First-principles data

* ordered ZnSe0.75S0.25 (P-43m): DFT (PBEsol) bulk modulus 68 GPa
* C14 Os2Y (P63/mmc): DFT (PBEsol) bulk modulus 233 GPa
* WRuN (P4/nmm): DFT (PBEsol) bulk modulus 360 GPa
* InGaN2 (R-3m): DFT (PBEsol) bulk modulus 199 GPa
* rock-salt strontium selenide (Fm-3m): DFT (PBE) bulk modulus 41 GPa; vs experimental value: bulk modulus = 46.7 GPa (298 K, isothermal)
* ordered K2Te0.5Se0.5 (P4/mmm): PET-OMAD-S (machine-learned potential) bulk modulus 15 GPa
* lithium iodide (LiI) (Fm-3m): DFT (PBE) bulk modulus 20 GPa; vs experimental value: bulk modulus = 17.26 GPa (298 K, isothermal)
* CsAu (Pm-3m), +0.5% biaxial strain in the (001) plane: DFT (PBEsol) bulk modulus 15 GPa
* zinc-blende aluminum phosphide, +2% uniaxial strain along [111]: DFT (PBEsol) bulk modulus 82 GPa; vs experimental value: unstrained AlP (F-43m): bulk modulus = 95 GPa
* Ta (Im-3m): PET-OMAD-S (machine-learned potential) bulk modulus 177 GPa; vs experimental value: bulk modulus = 200 GPa (bcc)
* hcp rhenium: DFT (PBEsol) bulk modulus 401 GPa; vs experimental value: bulk modulus = 368 GPa
* BAl2P2As (P3m1): DFT (PBEsol) bulk modulus 94 GPa